{"formula": "RuVSr3O7", "sg": "#107", "xc": "PBE+U", "ΔHf [eV atom⁻¹]": -2.68}
{"formula": "ReMoSe4", "sg": "#8", "xc": "optB88-vdW", "ΔHf [eV atom⁻¹]": -0.37}
{"formula": "HfSi4C5", "sg": "#119", "xc": "DFT (PBEsol)", "ΔHf [eV atom⁻¹]": -0.12}
{"formula": "ZrSSe", "sg": "#156", "xc": "DFT (PBEsol)", "remark": "doubtful: it includes the strain energy of another functional's geometry", "ΔHf [eV atom⁻¹]": -1.45}
{"formula": "GeSi2N4", "sg": "Cc", "xc": "r2SCAN meta-GGA", "remark": "doubtful: it includes the strain energy of another functional's geometry", "ΔHf [eV atom⁻¹]": -0.81}
{"formula": "TaTiSe2Te2", "sg": "#6", "xc": "DFT (PBE)", "ΔHf [eV atom⁻¹]": -0.74}
{"formula": "IrPtSi", "sg": "#216", "xc": "DFT (PBEsol)", "ΔHf [eV atom⁻¹]": -0.66}
{"formula": "CdC6", "sg": "#191", "xc": "DFT-LDA", "remark": "doubtful: it includes the strain energy of another functional's geometry", "ΔHf [eV atom⁻¹]": 0.37}
{"formula": "Ni2V2O3F9", "sg": "#5", "xc": "PBE+U", "ΔHf [eV atom⁻¹]": -2.35}
{"formula": "ordered CdS0.25Se0.5Te0.25", "sg": "#8", "xc": "BLYP", "ΔHf [eV atom⁻¹]": -0.64}
{"formula": "TaAlO4", "sg": "#115", "xc": "DFT (PBEsol)", "ΔHf [eV atom⁻¹]": -2.84}
{"formula": "Ba2PbTiO6", "sg": "P4mm", "xc": "WC", "remark": "doubtful: it includes the strain energy of another functional's geometry", "ΔHf [eV atom⁻¹]": -2.46}
{"formula": "VPBr", "sg": "#187", "xc": "r2SCAN meta-GGA", "remark": "doubtful: it includes the strain energy of another functional's geometry", "ΔHf [eV atom⁻¹]": -0.29}
{"formula": "Hf3CN2", "sg": "#12", "case": "C2/m chemical order, 44% hetero-pairs", "xc": "SevenNet-0 (machine-learned potential)", "ΔHf [eV atom⁻¹]": -1.58}
{"formula": "LiSbTi2S6", "sg": "#146", "xc": "DFT (PBE)", "ΔHf [eV atom⁻¹]": -0.98}
{"formula": "TaSnS2Se2", "sg": "P3m1", "xc": "PBE+D3(BJ)", "ΔHf [eV atom⁻¹]": -0.55}
{"formula": "Ga2TeSe", "sg": "R3m", "xc": "PBE+D4", "ΔHf [eV atom⁻¹]": -0.39}
{"formula": "Hg2Na2CS", "sg": "#187", "xc": "r2SCAN meta-GGA", "remark": "doubtful: it includes the strain energy of another functional's geometry", "ΔHf [eV atom⁻¹]": 0.41}
{"formula": "ordered Mo5Ge1.5Si1.5", "sg": "#42", "xc": "revTPSS", "remark": "doubtful: it includes the strain energy of another functional's geometry", "ΔHf [eV atom⁻¹]": -0.37}
{"formula": "Cd3Fe2Ge", "sg": "#227", "xc": "DFT (PBE)", "ΔHf [eV atom⁻¹]": 0.07}
{"formula": "W5Ti2", "sg": "#69", "xc": "DFT (PBEsol)", "ΔHf [eV atom⁻¹]": -0.03}
{"formula": "BaSr2Ti3O9", "sg": "P4/mmm", "xc": "r2SCAN+rVV10", "remark": "doubtful: it includes the strain energy of another functional's geometry", "ΔHf [eV atom⁻¹]": -3.56}
{"formula": "InSbSeTe2", "sg": "#160", "xc": "DFT-LDA", "ΔHf [eV atom⁻¹]": -0.26}
{"formula": "ordered Ge0.5Si2.5N4", "sg": "#6", "xc": "PET-MAD-S 1.6 (machine-learned potential)", "ΔHf [eV atom⁻¹]": -1.11}
{"formula": "Zn2Sn3CdO6", "sg": "#99", "xc": "DFT-LDA", "remark": "doubtful: it includes the strain energy of another functional's geometry", "ΔHf [eV atom⁻¹]": -1.17}
{"formula": "In4Ni3Au", "sg": "#156", "xc": "DFT (PBE)", "remark": "doubtful: it includes the strain energy of another functional's geometry", "ΔHf [eV atom⁻¹]": 0.17}
{"formula": "InCuF4", "sg": "#65", "xc": "r2SCAN meta-GGA", "remark": "doubtful: it includes the strain energy of another functional's geometry", "ΔHf [eV atom⁻¹]": -2.15}
{"formula": "Fe6CoNi", "sg": "Amm2", "xc": "PET-OMat-S (machine-learned potential)", "ΔHf [eV atom⁻¹]": 0.01}
{"formula": "hexagonal InNi2", "sg": "#194", "xc": "AM05", "ΔHf [eV atom⁻¹]": 0.02}
{"formula": "ordered GaP0.875As0.125", "sg": "#8", "xc": "DFT (PBE)", "remark": "doubtful: it includes the strain energy of another functional's geometry", "ΔHf [eV atom⁻¹]": -0.28}
{"formula": "NiCoRuSi6", "sg": "#44", "xc": "DFT-LDA", "ΔHf [eV atom⁻¹]": -0.50}
{"formula": "Co2PtO4", "sg": "Imma", "xc": "r2SCAN meta-GGA", "remark": "not the ground state", "ΔHf [eV atom⁻¹]": -0.94}